First-principles data

r2SCAN on HSE06 geometries gives a defect pair of Al-site La and interstitial O in alpha-Al2O3 (charge -1, spin 1/2, about C1 symmetry, nucleus: O with 3 Al at 1.79 to 1.86 Å and 1 La at 2.55 Å, 2.13 Å from the atom with the most spin) (remark: this charge is never the stable one; in a test radical the isotropic part was over 25% off the all-electron value) a Fermi contact hyperfine coupling a_iso of ¹⁷O of -27.2 MHz and an anisotropic ¹⁷O hyperfine coupling constant b (A∥ = a + 2b) of -10.7 MHz.
PBEsol on HSE06 geometries gives a defect pair of Ga-site Al and Ga-site Mg in monoclinic Ga2O3 (charge +1, spin 1, on the Ga site with 6 O at a mean 2.00 Å and the Ga site with 6 O at a mean 2.00 Å, about C1 symmetry, nucleus: O with 1 Ga at 1.93 Å, 1 Al at 2.00 Å and 1 Mg at 2.16 Å, 3.23 Å from the atom with the most spin) a Fermi contact hyperfine coupling a_iso of ¹⁷O of -11.1 MHz, an anisotropic ¹⁷O hyperfine coupling constant b (A∥ = a + 2b) of -40.1 MHz, a ¹⁷O nuclear quadrupole coupling e²Qq/h of -7.03 MHz and a ∫(ρ↑ − ρ↓) dV over the atom's Voronoi cell of 0.547 electrons.
PBEsol on HSE06 geometries predicts that a defect pair of Hf-site Sr and a Cu interstitial defect in monoclinic HfO2 [P2_1/c] (charge +2, spin 1/2, about C1 symmetry, nucleus: O with 2 Hf at 2.04 to 2.08 Å, 1 O at 2.09 Å and 1 Sr at 2.37 Å, with the most spin) has a Fermi contact hyperfine coupling a_iso of ¹⁷O of -33.4 MHz, an anisotropic ¹⁷O hyperfine coupling constant b (A∥ = a + 2b) of -77.3 MHz, a ¹⁷O nuclear quadrupole coupling e²Qq/h of -7.41 MHz and a ∫(ρ↑ − ρ↓) dV over the atom's Voronoi cell of 0.486 electrons.
PBEsol on HSE06 geometries predicts that Zr-site Ag in monoclinic ZrO2 (charge -2, spin 1/2, about C1 symmetry, nucleus: O with 2 Zr at 1.99 to 2.08 Å and 1 Ag at 2.07 Å, 2.07 Å from the atom with the most spin) has a Fermi contact hyperfine coupling a_iso of ¹⁷O of -48.5 MHz, an anisotropic ¹⁷O hyperfine coupling constant b (A∥ = a + 2b) of -21.2 MHz, a ¹⁷O nuclear quadrupole coupling e²Qq/h of -3.08 MHz and a ∫(ρ↑ − ρ↓) dV over the atom's Voronoi cell of 0.136 electrons.
r2SCAN on HSE06 geometries predicts that Rh on Hf's site in HfZrO4 [Pc] (polar orthorhombic phase, Hf and Zr in alternate (001) planes, charge -2, spin 1/2, about C1 symmetry, nucleus: O with 2 Zr at 1.96 to 2.05 Å and 1 Rh at 2.26 Å, 2.26 Å from the atom with the most spin) (remark: in a test radical the isotropic part was over 25% off the all-electron value) has a Fermi contact hyperfine coupling a_iso of ¹⁷O of -69.7 MHz and an anisotropic ¹⁷O hyperfine coupling constant b (A∥ = a + 2b) of -14.8 MHz.
PBEsol on HSE06 geometries predicts that a defect pair of Si-site As and Si-site Zr in α-quartz SiO2 [P3_221] (charge 0, spin 1/2, about C1 symmetry, nucleus: O with 1 Si at 1.63 Å, 1 As at 1.86 Å and 1 Zr at 2.84 Å, 1.86 Å from the atom with the most spin) (remark: this charge is never the stable one) has a Fermi contact hyperfine coupling a_iso of ¹⁷O of -108 MHz, an anisotropic ¹⁷O hyperfine coupling constant b (A∥ = a + 2b) of -36.6 MHz, a ¹⁷O nuclear quadrupole coupling e²Qq/h of -5.34 MHz and a ∫(ρ↑ − ρ↓) dV over the atom's Voronoi cell of 0.223 electrons.